Simulation summary

Calculations on Nb4W5Mo in No. 123 with DFT (PBEsol) (remark: without LO-TO splitting) yield a maximum zone-center phonon frequency (no LO-TO splitting) of 268 cm-1.
Calculations on MgLaPd2Al in No. 129 with DFT (PBEsol) (remark: without LO-TO splitting) yield a maximum zone-center phonon frequency (no LO-TO splitting) of 312 cm-1.
Calculations on VIrCoAl in No. 216 with DFT (PBEsol) (remark: without LO-TO splitting) yield a maximum zone-center phonon frequency (no LO-TO splitting) of 339 cm-1.
Calculations on NbNiSn in No. 216 with DFT (PBEsol) (remark: without LO-TO splitting) yield a maximum zone-center phonon frequency (no LO-TO splitting) of 224 cm-1.
Calculations on MgCd4Se5 in No. 8 with DFT (PBEsol) (remark: without LO-TO splitting) yield a maximum zone-center phonon frequency (no LO-TO splitting) of 280 cm-1.
With MACE-MPA-0 (machine-learned potential), we obtain for Sr2Mg6Zn3 in No. 189 (remark: without LO-TO splitting) a maximum zone-center phonon frequency (no LO-TO splitting) of 231 cm-1.
Calculations on RbMnVBr6 in No. 149 with PET-OMat-S (machine-learned potential) (remark: without LO-TO splitting) yield a maximum zone-center phonon frequency (no LO-TO splitting) of 245 cm-1.
With DFT (PBEsol), we obtain for InAuNiSn in No. 12 (remark: without LO-TO splitting) a maximum zone-center phonon frequency (no LO-TO splitting) of 235 cm-1.
Calculations on MnFe6Al5 in Cmmm with SevenNet-l3i5 (machine-learned potential) (remark: without LO-TO splitting) yield a maximum zone-center phonon frequency (no LO-TO splitting) of 388 cm-1.
Calculations on AuSnSb2 in No. 122 with PET-MAD-S 1.6 (machine-learned potential) (remark: without LO-TO splitting) yield a maximum zone-center phonon frequency (no LO-TO splitting) of 173 cm-1.
Calculations on TaAsO5 in No. 85 with DFT (PBEsol) (remark: without LO-TO splitting) yield a maximum zone-center phonon frequency (no LO-TO splitting) of 963 cm-1.
With PET-OMAD-S (machine-learned potential), we obtain for InAlBi2 in No. 122 (remark: without LO-TO splitting) a maximum zone-center phonon frequency (no LO-TO splitting) of 272 cm-1.
With EAM (force field), we obtain for Fe2Pd7 in No. 69 (remark: without LO-TO splitting) a maximum zone-center phonon frequency (no LO-TO splitting) of 219 cm-1.
With PET-OMat-S (machine-learned potential), we obtain for Pb4CdS5 in No. 79 (remark: without LO-TO splitting) a maximum zone-center phonon frequency (no LO-TO splitting) of 216 cm-1.
With DFT (PBEsol), we obtain for Co3AgCu2 in P3m1 (remark: without LO-TO splitting) a maximum zone-center phonon frequency (no LO-TO splitting) of 307 cm-1.
Calculations on Hf2GaC in No. 194 with PET-OMat-S (machine-learned potential) (remark: without LO-TO splitting) yield a maximum zone-center phonon frequency (no LO-TO splitting) of 593 cm-1.
With PET-OMat-S (machine-learned potential), we obtain for CrFe2Rh3 in No. 65 (remark: without LO-TO splitting) a maximum zone-center phonon frequency (no LO-TO splitting) of 258 cm-1.
Calculations on TiMnIrGe in No. 216 with PET-OMat-S (machine-learned potential) (remark: without LO-TO splitting) yield a maximum zone-center phonon frequency (no LO-TO splitting) of 250 cm-1.
With EAM (force field), we obtain for Ti4Ag3 in No. 139 (remark: without LO-TO splitting) a maximum zone-center phonon frequency (no LO-TO splitting) of 256 cm-1.
With DFT (PBEsol), we obtain for La2BiS in No. 166 (remark: without LO-TO splitting) a maximum zone-center phonon frequency (no LO-TO splitting) of 221 cm-1.
With DFT (PBEsol), we obtain for TiTaNbMo6 in Fmm2 (remark: without LO-TO splitting) a maximum zone-center phonon frequency (no LO-TO splitting) of 283 cm-1.
With DFT (PBEsol), we obtain for Cs3Ag2Cl3Br2 in No. 139 (remark: without LO-TO splitting) a maximum zone-center phonon frequency (no LO-TO splitting) of 242 cm-1.
With MACE-MPA-0 (machine-learned potential), we obtain for CaRh2GaSi in No. 129 (remark: without LO-TO splitting) a maximum zone-center phonon frequency (no LO-TO splitting) of 361 cm-1.
With MACE-MPA-0 (machine-learned potential), we obtain for ZrTiN in No. 31 (remark: without LO-TO splitting) a maximum zone-center phonon frequency (no LO-TO splitting) of 476 cm-1.
With PET-OMat-S (machine-learned potential), we obtain for Ti3WNi2 in No. 123 (remark: without LO-TO splitting) a maximum zone-center phonon frequency (no LO-TO splitting) of 287 cm-1.
With PET-OMat-S (machine-learned potential), we obtain for TaRhNiZn in No. 119 (remark: without LO-TO splitting) a maximum zone-center phonon frequency (no LO-TO splitting) of 212 cm-1.
Calculations on Sc3BiTe2 in No. 71 with DFT (PBEsol) (remark: without LO-TO splitting) yield a maximum zone-center phonon frequency (no LO-TO splitting) of 216 cm-1.
With r2SCAN meta-GGA, we obtain for Sr3Au2Sn in No. 123 (remark: without LO-TO splitting) a maximum zone-center phonon frequency (no LO-TO splitting) of 136 cm-1.
Calculations on FeRhPdZn in No. 216 with MACE-MPA-0 (machine-learned potential) (remark: without LO-TO splitting) yield a maximum zone-center phonon frequency (no LO-TO splitting) of 188 cm-1.
With MACE-MPA-0 (machine-learned potential), we obtain for SrLa2SnO6 in P21/c (remark: without LO-TO splitting) a maximum zone-center phonon frequency (no LO-TO splitting) of 588 cm-1.
Calculations on LaYAg2 in Fm-3m with PET-MAD-S 1.6 (machine-learned potential) (remark: without LO-TO splitting) yield a maximum zone-center phonon frequency (no LO-TO splitting) of 120 cm-1.
With MACE-MPA-0 (machine-learned potential), we obtain for FeCo4Pt5 in No. 47 (remark: without LO-TO splitting) a maximum zone-center phonon frequency (no LO-TO splitting) of 211 cm-1.